Calculated properties

Cr2PdRbO8 [P-3] | DFT-r2SCAN | hole mass (in the ab plane): 3.7 m_e
Sc2Ir5InB2 [P4/mbm] | DFT-r2SCAN | permittivity at 633 nm (ε1): 11 | permittivity at 633 nm (ε2): 22